Computed values

aluminium nitride (AlN), Ru_{Al} defect, charge 0, spin 1/2, about C1 symmetry, nucleus: Ru with 4 N at 2.01 to 2.10 Å, part of the defect and with the most spin by DD-PBE0 on HSE06 geometries (remark: not checked against measurements) → ¹⁰¹Ru nuclear quadrupole coupling constant e²qQ/h -132 MHz